Compound & Space group & Case & Functional & Theoretical band gap [eV] & experiment \\
\hline
ordered Al0.125Sc0.75In0.125N & C2/m & - & LDA & 0.43 & - \\
FeCoPdNi & Pmmm & under uniaxial strain of +3% in the [010] direction & r2SCAN & 0.00 & - \\
IrFeCTe & Pmn21 & - & HSE06 & 0.00 & - \\
hexagonal ZnSe & - & ε_biax = +1.5% in the (0001) plane & LDA & 1.07 & unstrained ZnSe (wurtzite, P63mc): band gap 2.8 eV \\
CdI2-type HfSe2 & - & - & HSE06 & 0.93 & band gap 1.13 eV \\
ZrTiN2 & P4/mmm & +2.25% biaxial strain in the (100) plane & r2SCAN & 0.00 & - \\
WS2 & P21/c & -2% uniaxial strain along [001] & PBEsol & 0.00 & unstrained WS2 (P63/mmc): band gap 1.32 eV (indirect, bulk) \\
MoS2 & - & free-standing 2D crystal, +0.5% in-plane uniaxial strain perpendicular to the shortest lattice vector & HSE06 & 2.13 & - \\